Simulation summary

wurtzite aluminum nitride in P6₃mc, hexagonal, germanium-on-aluminum substitution paired with a carbon-on-nitrogen substitution, charge +1, spin 1/2, about Cs symmetry, nucleus: Al with 3 N at 1.86 to 1.88 Å and 1 C at 2.10 Å, 2.1 Å from the atom with the most spin
functional: DFT-HSE06
²⁷Al quadrupolar coupling constant: 14.1 MHz
η: 0.19
Voronoi atomic spin population ρ: 0.075 electrons
spin-up minus spin-down s occupation in the atom's PAW sphere: 0.003 electrons
p-orbital spin population in the atom's PAW sphere: 0.033 electrons
d-orbital spin population in the atom's PAW sphere: 0.016 electrons

alpha-alumina in R-3c, rhombohedral, copper interstitial paired with a gallium-on-aluminum substitution, charge +2, spin 1/2, about C1 symmetry, nucleus: Al with 6 O at 1.81 to 2.00 Å and 1 Cu at 2.24 Å, 2.24 Å from the atom with the most spin
functional: DFT-HSE06
²⁷Al quadrupolar coupling constant: -1.72 MHz
η: 0.15
Voronoi atomic spin population ρ: -0.003 electrons
spin-up minus spin-down s occupation in the atom's PAW sphere: -0.001 electrons
p-orbital spin population in the atom's PAW sphere: -0.001 electrons
d-orbital spin population in the atom's PAW sphere: -0.001 electrons

c-silicon, tellurium at a substitutional site paired with aluminum at a substitutional site, charge 0, spin 1/2, about C3v symmetry, nucleus: Al with 3 Si at 2.40 Å and 1 Te at 2.69 Å, part of the defect, 4.27 Å from the atom with the most spin
functional: r2SCAN on HSE06 geometries
remark: the cell is far too small for this state
²⁷Al quadrupolar coupling constant: 19.3 MHz
Voronoi atomic spin population ρ: 0.015 electrons